Task: estimate the rMS-RPBEl result for Hf3Ta4C7 in Cm.
Answer: DOS within ~0.4 eV of E_F 0.254 states/eV per atom